Pb$_4$SbSe$_2$Br (space group I4/mmm) by DFT (r2SCAN) → formation energy -0.53 eV/atom
AlPS$_2$TeSe (space group P1) by SCAN (remark: doubtful: it includes the strain energy of another functional's geometry) → formation energy -0.47 eV/atom